An O atom (bonded to 2 In and 1 Zn; 2.13 Å from the defect) at interstitial H (charge +1; as a hydroxyl; nearest metals Zn at 2.2 Å, Ga at 2.4 Å, In at 2.7 Å, Ga at 2.8 Å and In at 2.9 Å) in amorphous-phase InGaZnO4 was studied in LAK on r2SCAN geometries (remark: such values missed their lab check; a learned potential made the glass), where its ¹⁷O quadrupole coupling C_Q (eQV_zz/h) equals 4.55 MHz.